## monoclinic HfO2 (space group P21/c, #14), hafnium-site vanadium, total spin moment of 1 μB in the +2 charge state and 0 μB in the +1 charge state
HISS results
remark: the same atoms are lower as another defect; such values missed their lab check
emission bandwidth at 0 K for electron capture by a center of charge +2: 0.56 eV